Calculated properties

MgHf3Os2Cu (I4mm); r²SCAN; formation energy from the elements -0.41 eV atom⁻¹